Calculated properties

## HfVO3 in #148, ion: O, by: vacancy, directions: 3
HSE06 (on a learned potential's structures, which DFT didn't relax again where its forces were small, with any size correction from that potential's own relaxations, and in HSE06's lattice) results
remark: here with no correction for the supercell's size
O vacancy migration barrier for 3D diffusion (HSE06): 1.55 eV